Computed values

CuAg2F6 in P21/c, no. 14 by r2SCAN+U -> mean Bader charge on silver atoms 1.29 e, mean Bader charge on copper atoms 1.45 e, mean Bader charge on fluorine atoms -0.67 e
PdPbNaO4 in C2/c, no. 15 by DFT (r2SCAN) -> mean Bader charge on sodium atoms 0.88 e, mean Bader charge on lead atoms 2.02 e, mean Bader charge on palladium atoms 1.26 e, mean Bader charge on oxygen atoms -1.04 e
C7H5IO in P212121, no. 19 by r2SCAN+rVV10 -> mean Bader charge on carbon atoms 0.09 e, mean Bader charge on hydrogen atoms 0.07 e, mean Bader charge on oxygen atoms -1.19 e, mean Bader charge on iodine atoms 0.17 e
Co2NiZn in P4mm by DFT (r2SCAN) -> mean Bader charge on cobalt atoms 0.03 e, mean Bader charge on nickel atoms -0.19 e, mean Bader charge on zinc atoms 0.13 e